* amorphous phase of InGaZnO$_4$ (3 K/ps quench), O atom (neighbours Ga at 1.94 Å (which has 5 O), Zn at 2.01 Å (4 O), In at 2.06 Å (4 O); 2.79 Å from the defect) at an O vacancy (charge 0; the missing O was bonded to 1 Ga and 2 Zn; nearest metals Ga at 1.4 Å, Zn at 1.8 Å, Zn at 1.9 Å, Ga at 2.9 Å and Ga at 3.0 Å): LAK with a full core hole on r2SCAN geometries (remark: such values missed their lab check; a learned potential made the glass) O K-edge NEXAFS onset shift referenced to the same atom without the defect -0.84 eV, E$_{centroid}$(with defect) − E$_{centroid}$(without defect) for the same atom's O K-edge absorption 0.28 eV
* a-InGaZnO (In:Ga:Zn = 2:1:2), Zn atom (neighbours O at 1.85, 1.91 and 2.10 Å; nearest metal Zn at 2.73 Å; 1.89 Å from the defect) at an O vacancy (charge +1; the missing O was bonded to 1 In and 3 Zn; nearest metals Zn at 1.6 Å, Zn at 1.9 Å, In at 2.5 Å, Zn at 3.2 Å and Zn at 3.5 Å): HSE06 on r2SCAN geometries (remark: not checked against measurements; a learned potential made the glass; the isotropic part lacks core polarization; this form is never the stable one in HSE06) isotropic ⁶⁷Zn hyperfine coupling constant 159 MHz, smallest-magnitude principal component of the zinc-67 hyperfine interaction 149 MHz, principal ⁶⁷Zn HFCC (middle in magnitude) 153 MHz, principal ⁶⁷Zn HFCC (largest in magnitude) 176 MHz
* SiHF2 adsorbed on Si-terminated tetragonal WSi2(112): rev-vdW-DF2 net QTAIM charge on the adsorbate -0.11 e, ΔΦ upon adsorption (1 adsorbate per 1.24 nm²) 0.32 eV, highest harmonic wavenumber of the adsorbate 2149 cm⁻¹
* zinc-blende InAs, H$_{\mathrm{i}}$ center, at the chemical-potential limit giving the lowest formation energy, Δμ(H) = -0.71 eV (elemental reference): r2SCAN+rVV10 with HSE06 band edges (remark: not checked against measurements) formation energy in the +1 charge state with the Fermi level at the valence band maximum 1.21 eV, energy of defect formation with the Fermi level at the gap centre 1.42 eV
* LuRh3C in Pm-3m, r2SCAN structure: HSE06 + Boltzmann transport with a constant relaxation time (remark: the same calculation in r2SCAN missed its lab check on Hall coefficients for a constant mean free path; the mean Hall coefficient's sign depends on the scattering that is assumed) low-field ordinary Hall constant at 295 K (positive if hole-like) 67.6 ×10⁻¹⁰ m³/C
* gas-phase dissociative electron attachment e⁻ + Ti(NHMe)(OMe)3 → Ti(OMe)3⁻ + NHMe: PBE0-D3(BJ)//ωB97X-D3(BJ) (remark: not checked against measurements) minimum energy thermochemically required for the reaction at 0 K 3.15 eV
* fluorosilicate glass (SiOF) with 7% F (modelled as Si36F8O68), reaction Si-O + HCl → Si-Cl + H-O of one molecule with one Si-O bond, lowest found in a search over such bonds: PBE0-D3(BJ) on r2SCAN+rVV10 geometries (remark: the same calculation in r2SCAN+rVV10 missed its lab check on reaction energies; the glass is a bond-switching model) reaction energy ΔE referenced to the isolated molecule and the bare glass, negative if favorable -0.22 eV
* HF adsorbed on the (10$\bar{1}$2) facet of NbSi$_2$ with Si as the terminating layer: r2SCAN+rVV10//rev-vdW-DF2 (remark: the same calculation in rev-vdW-DF2 missed its lab check) adsorption energy (negative values indicate binding) -0.24 eV